Compound & Space group & Functional & Formation energy [eV/atom] \\
\hline
AgNOF6 & R3 & r2SCAN+D4 & -0.75 \\